Computed values

According to DFT-LDA, Hf2CoNiSi2 (R3m) (-0.5% uniaxial strain along [0001]) has a density of states within about 0.2 eV of the Fermi energy of 1.362 states/eV per atom and a max. atomic spin moment m_s of 0.000 μ_B. At the DFT-LDA level, Cr4ZnSnC2 (P-6m2) shows a density of states within about 0.2 eV of the Fermi energy of 0.878 states/eV per atom, a spin polarization near E_F of -2.74 % and a max. atomic spin moment m_s of 0.920 μ_B. According to r2SCAN+SOC, VWGe2Si2 (Amm2) has a density of states within about 0.2 eV of the Fermi energy of 0.325 states/eV per atom. According to GGA-PBEsol, ordered FeSe0.5Te0.5 (P-6m2) (uniaxially strained by +3% along [1-100]) has a density of states within about 0.2 eV of the Fermi energy of 0.989 states/eV per atom, a spin polarization near E_F of -29.40 %, a max. atomic spin moment m_s of 1.752 μ_B, a strain-induced change in total energy of 4.617 meV per atom and an applied uniaxial stress (σ > 0 for tension) of 3.137 GPa. At the r²SCAN level, CoPtGeSi (P21) shows a density of states within about 0.2 eV of the Fermi energy of 0.359 states/eV per atom. According to PBE+D2, CuIn (P4/mmm) (started as P4/mmm) has a density of states within about 0.2 eV of the Fermi energy of 0.342 states/eV per atom and an avg. Fermi velocity v_F of 11.04 10⁵ m/s. According to optB88-vdW, CaF2-type NiSi2 has a density of states within about 0.2 eV of the Fermi energy of 0.288 states/eV per atom and an avg. Fermi velocity v_F of 6.976 10⁵ m/s. According to PBE+D3(BJ), Sn2S2SeTe (P3m1) has a density of states within about 0.2 eV of the Fermi energy of 0.235 states/eV per atom. At the vdW-DF-cx level, Ag2Cd (I4/mmm) (+0.75% biaxial strain in the (001) plane) shows a density of states within about 0.2 eV of the Fermi energy of 0.283 states/eV per atom, a strain-induced change in total energy of 0.539 meV per atom and a ⟨σ_∥⟩ (tension positive) of 0.658 GPa. At the GGA-PBEsol level, Pb2FeNbO6 (P4/mmm) (remark: not the ground state) shows a density of states within about 0.2 eV of the Fermi energy of 0.249 states/eV per atom, a spin polarization near E_F of -46.68 % and a max. atomic spin moment m_s of 3.493 μ_B. Experimentally, PbFe0.5Nb0.5O3 (alloy, rhombohedral perovskite, R3) has an ordered moment of 2.55 μB (polycrystal, for Fe, 4.2 K, neutron diffraction). According to PW91, Ba2ZrMoO6 (Fm-3m) (uniaxially strained by -3.6% along [111]) has a density of states within about 0.2 eV of the Fermi energy of 0.369 states/eV per atom and a spin polarization near E_F of 26.86 %. At the GGA-PBEsol level, HfZrNb2N4 (Pmmm) (+2.25% biaxial strain in the (100) plane, other dimensions held) shows a density of states within about 0.2 eV of the Fermi energy of 0.475 states/eV per atom. According to TPSS, ordered Ge0.75Sn0.25 (P-4m2) (uniaxially strained by +2.4% along [110]) has a density of states within about 0.2 eV of the Fermi energy of 0.064 states/eV per atom, a strain-induced change in total energy of 3.154 meV per atom and an applied uniaxial stress (σ > 0 for tension) of 1.586 GPa. At the RPBE level, Mo shows a density of states within about 0.2 eV of the Fermi energy of 0.642 states/eV per atom and an avg. Fermi velocity v_F of 7.584 10⁵ m/s. According to RPBE, Co3ZnSi5 (P3m1) (ε_biax = +3.6% in the (0001) plane) (remark: doubtful) has a density of states within about 0.2 eV of the Fermi energy of 0.550 states/eV per atom. At the r²SCAN level, VRh2Sn (I4/mmm) (-0.5% biaxial strain in the (001) plane) shows a density of states within about 0.2 eV of the Fermi energy of 0.698 states/eV per atom, an avg. Fermi velocity v_F of 3.086 10⁵ m/s, a spin polarization near E_F of 59.16 %, a max. atomic spin moment m_s of 1.681 μ_B, a strain-induced change in total energy of 0.634 meV per atom and a ⟨σ_∥⟩ (tension positive) of -1.192 GPa. At the DFT-LDA level, Sr2TiRuO6 (P4/mmm) (uniaxially strained by +3% along [100]) shows a density of states within about 0.2 eV of the Fermi energy of 0.362 states/eV per atom. At the GGA-PBE level, TiCo (P-6m2) shows a density of states within about 0.2 eV of the Fermi energy of 1.345 states/eV per atom and an avg. Fermi velocity v_F of 2.230 10⁵ m/s. At the GGA-PBE level, Ba2N (R-3m) (under 1 GPa) shows a density of states within about 0.2 eV of the Fermi energy of 0.640 states/eV per atom, an avg. Fermi velocity v_F of 2.768 10⁵ m/s, a direction-averaged Drude plasma frequency of 2.153 eV, an unscreened plasma energy in the basal plane of 2.536 eV, a c-axis unscreened plasma energy of 1.024 eV and an orientation-averaged ρλ product of 31.36 10⁻¹⁶ Ω m². At the revPBE level, PtSi (P63/mmc) shows a density of states within about 0.2 eV of the Fermi energy of 0.360 states/eV per atom and an avg. Fermi velocity v_F of 8.959 10⁵ m/s. According to GGA-PBEsol, LaRhGe3 (I4mm) (+2.4% biaxial strain in the (110) plane, other dimensions held) has a density of states within about 0.2 eV of the Fermi energy of 0.326 states/eV per atom, a strain-induced change in total energy of 16.33 meV per atom and a ⟨σ_∥⟩ (tension positive) of 5.293 GPa. At the GGA-PBE level, L21 Ni2ScIn shows a density of states within about 0.2 eV of the Fermi energy of 0.634 states/eV per atom, an avg. Fermi velocity v_F of 4.880 10⁵ m/s, a direction-averaged Drude plasma frequency of 5.205 eV and an orientation-averaged ρλ product of 9.370 10⁻¹⁶ Ω m². According to DFT-LDA, PdTe2 (P-3m1) (under 6 GPa) has a density of states within about 0.2 eV of the Fermi energy of 0.466 states/eV per atom and an avg. Fermi velocity v_F of 7.019 10⁵ m/s. According to r²SCAN, K2Mg3Ga3 (R3m) has a density of states within about 0.2 eV of the Fermi energy of 0.278 states/eV per atom.